the ZnPd2V (110) surface in No. 123 (5.8 Å film) was studied in HSE (remark: doubtful: it includes the strain energy of another functional's geometry), where its surface energy equals 1.69 J/m².
CoTi3Zr3S2 in No. 189 was studied in r²SCAN, where its density equals 6.157 g/cm³, its mean distance to the nearest neighbour equals 2.581 Å, its lattice constant a equals 6.975 Å, its lattice constant c equals 3.459 Å and its mean distance from S to its 9 nearest neighbours equals 2.707 Å.
Within GAM, the TiCrSiN (11-20) surface in No. 160 (8.7 Å film) is found to have a work function of 3.61 eV.
Pb2Li2YCa in No. 12 was studied in vdW-DF2, where its density of states within about 0.4 eV of the Fermi level equals 0.411 states/eV per atom.